First-principles data

1. diffusion of the pair of substitutional Sn and a vacancy on Si sites along the (211) twin boundary in C11b MoSi2: r2SCAN meta-GGA (remark: not checked against measurements) energy barrier to migration along [1-20] 2.17 eV, energy barrier to migration along [21-5] 2.17 eV, excess migration barrier over bulk for the easiest direction 1.31 eV
2. clean (010) surface of the β polymorph of Ga2O3, band of the rock of CH3 bonded to Si (mixed with the antisymmetric Si-C stretch of CH3 bonded to Si; the 3rd highest in wavenumber of 3 such; 2 modes per cell) at the reacting site after the step SiMe3(NMe2) → SiMe3* + NMe2*, 1.4 nm² surface cell: DFT (PBEsol) (remark: such values missed their lab check in r2SCAN+rVV10; the product may have lower forms) intensity-weighted mean harmonic frequency 650 cm-1
3. amorphous In-Ga oxide (In:Ga = 1:5), O atom (bonded to 3 Ga; 3.16 Å from the defect) (the higher in coupling of 2 such) at interstitial H (charge -1; as a hydroxyl; nearest metals Ga at 2.3 Å, Ga at 2.8 Å, Ga at 2.8 Å, Ga at 2.8 Å and Ga at 3.2 Å): r2SCAN meta-GGA (remark: such values missed their lab check; a learned potential made the glass; the structure isn't a minimum in HSE06; metals trap two of the electrons, and in HSE06 such forms are almost never as stable as charge +1) ¹⁷O quadrupolar coupling constant C_Q 5.39 MHz, electric-field-gradient (EFG) asymmetry η 0.23
4. TiAl (P4/mmm), L10 structure, in uniaxial strain normal to (001), lateral lattice held: r2SCAN meta-GGA (remark: run without spin, though a magnetic state lies lower at the highest stress; past the first instability in r2SCAN) ρv² of the slowest elastic wave at 6% elongation 23.5 GPa, ρv² of the slowest elastic wave at 12% elongation 10.6 GPa, ρv² of the slowest elastic wave at 18% elongation 6.8 GPa, ρv² of the slowest elastic wave at 30% elongation -4.0 GPa
5. a single In adatom at an A step (with a square microfacet) of Co(0001): transition-state theory on r2SCAN+rVV10 with RPBE's prefactor (remark: this method missed its lab check on barriers) rate constant k(25 °C) per path for descent of the step by hopping 120000 s⁻¹, rate constant k(100 °C) per path for descent of the step by hopping 2.5e+06 s⁻¹, rate constant k(250 °C) per path for descent of the step by hopping 8.3e+07 s⁻¹, rate constant k(400 °C) per path for descent of the step by hopping 5.8e+08 s⁻¹
6. (0001) surface of β-Si3N4 covered with NH2 (6.0 nm⁻²) and NH (6.0 nm⁻²), reaction N-H* + Mg(EtCp)2 → N-Mg(EtCp)* + EtCpH (first ligand exchange), cell area 1.50 nm²: r2SCAN+rVV10 (remark: not checked against measurements) reaction energy after byproduct desorption, relative to the separated reactants 0.04 eV, reaction energy at the best site found, after byproduct desorption and relative to the separated reactants -0.36 eV, reaction energy ΔE from non-interacting reactants to adsorbed products, desorption not included 0.07 eV
7. α-quartz silica, point defect Te_O, charge +1, spin 1/2, about C1 symmetry, nucleus: O with 2 Si at 1.61 to 1.62 Å, 2.97 Å from the atom with the most spin: r2SCAN on HSE06 geometries (remark: in a test radical the isotropic part was over 25% off the all-electron value) Fermi contact hyperfine coupling a_iso of ¹⁷O -6.65 MHz, electron–nuclear dipolar coupling constant T for ¹⁷O (A∥ = A_iso + 2T) -2.40 MHz
8. a shorted capacitor of wurtzite AlN (0001) between Pt(111) electrodes, 8 cation planes thick, fcc Pt strained to fit the film, single domain, with 1/3 F added for each outermost cation at its top interface, polarized toward the top interface: LDA on r2SCAN+rVV10 geometries (remark: not checked against measurements; an electrode reconstructed; an electrode reconstructed in the reference capacitor; includes any change in the interface's reconstruction) energy change from the stoichiometric interface (relative to F2 at 0 K, uncorrected) -2.10 eV per F added
9. Cl diffusion along the coherent interface of Ir(111) with Ru(0001), 1:1 surface cells in registry, relative rotation 0°, ruthenium strained by 0.5% and 0.5%: r2SCAN meta-GGA (remark: this method missed its lab check; an idealized interface) activation energy for diffusion along [-101] (including any defect formation energy) 3.48 eV, activation energy for diffusion along [1-21] (including any defect formation energy) 3.48 eV
10. gaseous TaOCl3, name: trichlorooxotantalum: binary-encounter-Bethe (BEB) theory on G0W0 levels//ωB97X-D3(BJ) (remark: not checked against measurements) maximum of the total ionization cross section σ_ion(E) for electron collisions 15.1 Å², electron energy E_max at peak ionization cross section 76 eV
11. the gas-phase protolysis SnCl3I + HI → SnCl2I2 + HCl: ωB97M-V//ωB97X-D3(BJ) molar reaction enthalpy ΔrH at T = 298 K -20.3 kJ/mol, Gibbs free energy change for the reaction at 100 °C and 1 bar -19.7 kJ/mol, Gibbs free energy change for the reaction at 200 °C and 1 bar -19.3 kJ/mol, Gibbs free energy change for the reaction at 300 °C and 1 bar -18.8 kJ/mol, Gibbs free energy change for the reaction at 400 °C and 1 bar -18.3 kJ/mol
12. amorphous In-Zn oxide (In:Zn = 1:1), In atom (bonded to 5 O; 3.79 Å from the defect) at an O vacancy holding one H (charge -1; as H on metal; the missing O was bonded to 1 In and 2 Zn; nearest metals Zn at 1.7 Å, Zn at 1.9 Å, In at 2.1 Å, Zn at 3.3 Å and Zn at 3.5 Å): r2SCAN meta-GGA (remark: not checked against measurements; a learned potential made the glass; it may ionize in a larger cell; metals trap two of the electrons, and in HSE06 such forms are almost never as stable as charge +1; without the cell's charged background, about 0.2 eV higher per unit of positive charge; with the core hole its sign may differ) In 1s binding energy shift in the initial-state approximation, relative to the In mean in the pristine film 0.19 eV, ΔEB(In 1s, initial state) with respect to the same site in the defect-free cell 0.04 eV
13. Al on Si's site near the interface of nitrided SiO2 on the polar faces of 4H-SiC, 5.8 Å into 4H-SiC from interface 1, Si face (0001) of 4H-SiC against nitrided SiO2: TASK (remark: one site in one model; shallow levels aren't counted) stable charge state in the p-type limit (EF at the top of the 4H-SiC valence band) 0.00 e, thermodynamically stable charge state with the Fermi level at the 4H-SiC CBM -1 e
14. melt-quenched amorphous InGaZnO4 (quench rate 3 K/ps), O atom (bonded to 3 Ga; 3.56 Å from the defect) at an O vacancy with one H 3.7 Å away (charge -1; as H on metal; the missing O was bonded to 1 In, 1 Ga and 2 Zn; the metals nearest to the vacant site are Ga at 1.2 Å, Ga at 1.7 Å, Ga at 2.8 Å, Zn at 3.0 Å and In at 3.3 Å): HSE06 on r2SCAN geometries (remark: such values missed their lab check; a learned potential made the glass; it may ionize in a larger cell; metals trap two of the electrons, and in HSE06 such forms are almost never as stable as charge +1) ¹⁷O quadrupolar coupling constant C_Q 3.86 MHz
15. Si–O bond cleavage in Si(OH)3-OSi(OH)3 (a cluster model of SiO2) by H3PO4 in aqueous solution, no extra explicit waters, [etchant] = 1 mol/L, by an associative mechanism: r2SCAN-D4/SMD//B3LYP-D4 (remark: this method missed its lab check) G_rel of the reactant complex (RC) at 25 °C, with the infinitely separated reactants set to zero -12.0 kJ/mol, relative Gibbs energy of TS1 (Si-O bond forming and H transfer, 25 °C, separated reactants taken as zero) 68.7 kJ/mol, ΔGIM relative to the sum of the isolated reactants (adduct intermediate, T = 25 °C) 63.5 kJ/mol, ΔGPC relative to isolated reactants (T = 25 °C) 14.2 kJ/mol
16. zinc-blende gallium arsenide, O_As-Sn_Ga complex, charge +1, spin 1/2, about C3v symmetry, nucleus: As with 4 Ga at 2.45 to 2.46 Å, 6.26 Å from the atom with the most spin, mean of 3 alike: HSE06 hybrid DFT (remark: this charge is never the stable one; the isotropic part lacks core polarization; in a test radical the isotropic part was over 25% off the all-electron value) ⁷⁵As principal hyperfine coupling constant of smallest magnitude 14.2 MHz, ⁷⁵As hyperfine principal component A2 (ordered by magnitude) 15.2 MHz, principal HFCC A(⁷⁵As), greatest in magnitude 37.9 MHz
17. elementary step Al(N(CH3)2)2Cl(ads) → Al(N(CH3)2)2(ads) + Cl(ads) on ZrAl3(110) (D0₂₃ structure, Al termination): harmonic transition-state theory on RPBE//rev-vdW-DF2 log10 of the forward rate coefficient in s⁻¹ at 200 °C 10.4, log10 of the forward rate coefficient in s⁻¹ at 300 °C 10.9, log10 of the forward rate coefficient in s⁻¹ at 400 °C 11.2, log10 of the site-normalized backward rate constant in s⁻¹ at unit coverages, 300 °C 9.1, base-10 logarithm of the reactive sticking coefficient at 300 °C 0.0
18. La2O3(0001) (hexagonal, hydroxylated, 10.0 OH/nm²), surface O atom (bonded to H and 2 La; 0.1 Å above the adsorbate-free surface's top heavy atom) beside reacted HCOOH (split into CHO2 (on La) and H (on O)), at a coverage of 0.83/nm²: r2SCAN ΔSCF on r2SCAN+rVV10 geometries (remark: its lab check passed, but had no case like this; one of several forms of this termination; the surface is metastable, as it has a lower form; the substrate's O line converged slowly; other products may be lower; a little less sure, as it converged slowly) ΔEB(O 1s) relative to the substrate line 2.00 eV, relaxation contribution to the O 1s chemical shift with respect to the substrate peak 1.45 eV
19. tantalum hemicarbide (No. 164), F at a vacancy trap on the Ta sublattice, F coordinated by 3 Ta: r2SCAN+rVV10 on rescaled r2SCAN geometries (remark: not checked against measurements) ZPE-uncorrected E_bind(F_i–vacancy) with attraction taken as positive 2.90 eV, F–vacancy binding energy (relative to interstitial F, positive for attraction, with r2SCAN ZPE correction) 2.94 eV
20. the reaction Ir(CH2CH)(C2H4)(acac)* → Ir(CH2CH)(C2H4)* + acac* on Ir(100), acac: acetylacetonate: optB88-vdW//rev-vdW-DF2 (remark: this method puts whole depositions too far uphill) surface reaction energy ΔE, each adsorbate in its own cell -0.32 eV
21. clean Si(001)-(2×1) apart from the reaction site, reaction SiHCl2* → SiCl2* + H* (decomposition of an adsorbed fragment; the group's H moves to a surface Si atom that is three or more bonds from its site, and its Si atom bonds to a surface Si atom that is bonded to its site) at neighbouring atoms of two dimers in one row (Si-SiHCl2 and Si-H), 2.36 nm² supercell: rev-vdW-DF2//r2SCAN+rVV10 (remark: not checked against measurements; the reference surface isn't in its lowest form; the reference surface relaxed to a lower form) ΔrE -0.75 eV, ΔE_rxn, product at the best site found -0.73 eV
22. rutile titanium dioxide (No. 136), point defect Pd_Ti, charge -2, spin 1, about D2h symmetry, nucleus: Ti with 6 O at 1.86 to 2.03 Å, 3.53 Å from the atom with the most spin, mean of 4 alike: r2SCAN on HSE06 geometries (remark: not checked against measurements) quadrupole coupling constant eQV_zz/h for titanium-47 16.9 MHz
23. In3AlAs4 (P-43m), vanadium (V, which isn't a vacancy) on Al's site, an ordered alloy: r2SCAN+rVV10 nearest-neighbour distance dNN of V (neighbour: As), charge +1 2.43 angstrom, off-centre displacement of the V atom at charge +1 0.01 angstrom, nearest-neighbour distance dNN of V (neighbour: As), charge 0 2.48 angstrom, off-centre displacement of the V atom at charge 0 0.01 angstrom
24. amorphous In-Zn-O with In:Zn = 5:1, O atom (bonded to 3 In; 2.35 Å from the defect) at interstitial H (charge +1; as a hydroxyl; nearest metals Zn at 2.3 Å, In at 2.4 Å, In at 2.4 Å, In at 2.6 Å and In at 3.7 Å): r2SCAN meta-GGA (remark: such values missed their lab check; a learned potential made the glass) ¹⁷O quadrupolar coupling constant C_Q 4.47 MHz, electric-field-gradient (EFG) asymmetry η 0.37